When tetragonal Cs2SCl4Br2 in I4/mmm is calculated with LDA, the θD^el is 199.4 K.
We ran r2SCAN+SOC on A15 PdV3 and found that its N(E) within ~0.2 eV of EF is 1.496 states/eV per atom.